Formula & Space group & Method & Hyperbolic bandwidth [eV] & Chroma in the L*a*b* color space & CIE L* & a* (redness/greenness) & b* component in CIE L*a*b* color space & Plasma energy (minimum over polarisation directions) [eV] \\
\hline
ThSi2-type BaGe2 & I41/amd & DFT (r2SCAN) & 0.00 & 9 & 67 & 8 & -2 & 2.35 \\